{"formula": "BPSG dielectric containing three boron and two phosphorus atoms per 14 silicon atoms (represented by Si28B6P4O75)", "case": "reaction B-O + HF → B-F + H-O of one molecule with one B-O bond, at one 1.35 Å bond picked for a low product, with the attacked B bonded to 3 O, and the leaving O to 1 B and 1 Si at an angle of 134° to the bond, in the product", "xc": "r²SCAN+rVV10", "remark": "the glass is a bond-switching model; the attacked bond doesn't fully break", "distance from the attacked B to the leaving O [Å]": 1.60, "distance from the attacked B to the molecule's F [Å]": 1.39, "distance from the molecule's F to the transferred H [Å]": 3.21, "distance from the leaving O to the transferred H [Å]": 1.05}